- Zr2TaAl in P4/mmm, #123: r2SCAN average volume per atom 19.9 Å^3/atom
- La2Ir3CuSb4 in P-4m2, #115: r2SCAN E_form -0.73 eV atom⁻¹
- Li2MgW2O8 in P-1: r2SCAN VB1–VB2 splitting 0.23 eV
- Ca2AgWO6 in P21/c, #14: r2SCAN (remark: elastically unstable) C11 182 GPa, C12 95.6 GPa, C13 76.0 GPa, C22 205 GPa, C23 95.3 GPa, C33 244 GPa